Simulation summary

1. GeSe3 (#11), under biaxial strain of +0.8% in the (001) plane: HSE06 hybrid DFT calculated band-gap energy 0.30 eV [lab value: GeSe3 (amorphous): optical gap 2.09 eV (film, PECVD, as-deposited, contains hydrogen, Tauc plot)]
2. CoFe5MnGe (#10), P2/m-type order, 29% pairs of dissimilar atoms: HSE06 hybrid DFT calculated band-gap energy 0.00 eV
3. ZnRu3Ta8 (#123): HISS+SOC calculated band-gap energy 0.00 eV
4. CuGdSTe (#166), uniaxial [0001] strain of -1%: DFT (PBEsol) calculated band-gap energy 0.52 eV